Formula & Symmetry & Case & Functional & Remark & Vertical emission energy for radiative capture of a hole by the defect in charge state -2 [eV] \\
\hline
monoclinic HfO2 & P21/c & Ti on Hf's site next to interstitial N, net spin 0 μB at charge -1 and 1 μB at charge -2, in a metastable form at charge -2 & DFT-r2SCAN & one charge is never the lowest (negative U); the host also self-traps holes; such energies were too low in their lab check & 2.73 \\